Computed values

With HISS, we obtain for an O vacancy in amorphous InGaZnO4 of low density (4.75 g/cm³) (168-atom sample no. 1, Fermi level at the conduction band minimum, against ½O2) (remark: a learned potential made the glass; not checked against measurements; corrected for the glass's own relaxation) a formation energy of the energetically most favourable site, charge +2 of 3.86 eV.

Calculations on interstitial H in amorphous Ga-Zn-O with an Ga/Zn atomic ratio of 2/1 (168-atom supercell, sample 5, EF at the CBM, referenced to ½H2) with HISS (remark: a learned potential made the glass; not checked against measurements) yield a formation energy of the energetically most favourable site, charge +1 of 0.12 eV.

Calculations on interstitial H in amorphous In-Mg-O with an In/Mg atomic ratio of 5/1 (145-atom supercell, sample 3, EF at the CBM, referenced to ½H2) with HSE06 (relaxed in HSE06) (remark: a learned potential made the glass; not checked against measurements; includes a lasting rearrangement of the glass) yield a defect formation energy at the lowest-energy site (q = -1, OH beside two trapped electrons) of 0.63 eV.

With DFT-HSE06, we obtain for H at an interstitial site in amorphous In-Ga-Zn oxide (In:Ga:Zn = 4:1:1 at. ratio) (174-atom supercell, sample 3, EF at the CBM, referenced to ½H2) (remark: a learned potential made the glass; not checked against measurements) a formation energy of the energetically most favourable site, charge +1 of -1.30 eV.

Calculations on interstitial H in amorphous Sn-Zn-O with an Sn/Zn atomic ratio of 1/2 (154-atom supercell, sample 1, EF at the CBM, referenced to ½H2) with DFT-r2SCAN (remark: a learned potential made the glass; not checked against measurements; the trap may ionise in a larger cell; includes a lasting rearrangement of the glass) yield a defect formation energy at the lowest-energy site (q = -1, OH beside two trapped electrons) of 0.07 eV.